DFT results

Task: estimate the TPSS result for BaMoW2Se3 in P21/m (remark: doubtful: it includes the strain energy of another functional's geometry).
Answer: energy of mixing ΔE_mix (reference states: BaMo3Se3 and BaW3Se3, both in space group P63/m) -0.025 meV per atom